First-principles data

We ran RPBE on an Co monomer at an A step, the kind with square microfacets, on Co(0001) and found that its E_step − E_terrace (adatom at the lower step edge) is -0.675 eV.

We ran RPBE on the isolated Cu adatom on Al(111) at an A step (square microfacet) and found that its E_step − E_terrace (adatom at the lower step edge) is -0.780 eV.

We ran RPBE on a single Ru adatom at a B step (with a triangular microfacet) of Ru(0001), with Mg in every third edge site (remark: the adatom is metastable, as it's lower once it enters or rearranges the surface; functionals disagree on its spin; the added element's arrangement is assumed) and found that its E_step − E_terrace (adatom at the lower step edge) is -0.460 eV.

We ran DFT-PBEsol on a single Rh adatom at a B step (with a triangular microfacet), with Ta in every second site of its edge, of Rh(111) (remark: the added element's arrangement is assumed) and found that its E_step − E_terrace (adatom at the lower step edge) is -1.300 eV.

When a single Mg adatom at a close-packed step of Mo(110) is calculated with DFT-PBEsol, the E_step − E_terrace (adatom at the lower step edge) is -0.643 eV.

When a single Cu adatom at an Zn-substituted A-type step of Cu(111), with every second edge atom replaced by Zn is calculated with RPBE (remark: the added element's arrangement is assumed), the E_step − E_terrace (adatom at the lower step edge) is -0.504 eV.

When a single Rh adatom at a close-packed step of W(110) is calculated with r²SCAN+rVV10 (remark: the slab's magnetism may be an artefact), the E_step − E_terrace (adatom at the lower step edge) is -0.134 eV.

When a single Ru adatom at an A step (with a square microfacet) of Pt(111) is calculated with r²SCAN+rVV10 (remark: the adatom is metastable, as it's lower once it enters or rearranges the surface; the slab's magnetism may be an artefact), the E_step − E_terrace (adatom at the lower step edge) is -1.226 eV.

We ran r²SCAN+rVV10 on a single Ir adatom at an Mn-substituted A-type step of Ir(111), with every second edge atom replaced by Mn (remark: the adatom is metastable, as it's lower once it enters or rearranges the surface; the added element's arrangement is assumed) and found that its E_step − E_terrace (adatom at the lower step edge) is -1.508 eV.

When a single Ru adatom at a close-packed step of Ta(110) is calculated with RPBE, the E_step − E_terrace (adatom at the lower step edge) is -0.624 eV.